Computed values

Q: What does r2SCAN give for an O atom (bonded to 4 In; 3.24 Å from the defect) at interstitial H (charge +1; as a hydroxyl; nearest metals In at 2.6 Å, In at 2.6 Å, In at 2.7 Å, In at 3.1 Å and In at 3.3 Å) in amorphous mixed oxide of indium, gallium and zinc in the atomic proportions 3:1:2 (remark: not checked against measurements; a learned potential made the glass; without the cell's charged background, about 0.2 eV higher per unit of positive charge; with the core hole its sign may differ)?
A: The initial-state O 1s binding-energy shift (relative to its element's mean in the defect-free film) is 0.06 eV and the initial-state O 1s binding-energy shift (relative to the same atom without the defect) is 0.14 eV.

Q: What does ωB97M-V//ωB97X-D3(BJ) give for the gas-phase dissociative ionization e⁻ + ZnMe2(NHMe2) → ZnMe2 + HNMe2⁺ + 2 e⁻ (remark: not checked against measurements)?
A: The thermochemical threshold energy at 0 K is 8.57 eV.